First-principles data

Within r2SCAN on HSE06 geometries, the Ge<sub>Al</sub>–Ge<sub>Al</sub> complex in wurtzite AlN in P6<sub>3</sub>mc (charge -1, spin 1/2, about Cs symmetry, nucleus: Al with 4 N at 1.85 to 1.89 Å, 5.0 Å from the atom with the most spin) (remark: this charge is never the stable one; the isotropic part lacks core polarization) is found to have an isotropic ²⁷Al hyperfine coupling a of 14.0 MHz and an axial ²⁷Al hyperfine coupling b (A∥ = a + 2b) of 0.74 MHz. The Y<sub>Al</sub>–v<sub>O</sub> complex in alpha-Al<sub>2</sub>O<sub>3</sub> in R-3c (charge -1, spin 1/2, about C1 symmetry, nucleus: Al with 5 O at 1.82 to 2.05 Å, 2.7 Å from the atom with the most spin) was studied in r2SCAN on HSE06 geometries (remark: the isotropic part lacks core polarization), where its isotropic ²⁷Al hyperfine coupling a equals 476 MHz and its axial ²⁷Al hyperfine coupling b (A∥ = a + 2b) equals 23.8 MHz.